We ran PBEsol on HSE06 geometries on Al on Zr's site next to Al on Zr's site in monoclinic ZrO2 [P21/c] (charge -1, spin 1/2, about C1 symmetry, nucleus: Zr with 7 O at 2.03 to 2.33 Å, 2.22 Å from the atom with the most spin) (remark: this charge is never the stable one; the isotropic part is numerically unsure by about 3 MHz; the isotropic part lacks core polarization) and found that its isotropic component of the ⁹¹Zr hyperfine tensor is -2.23 MHz.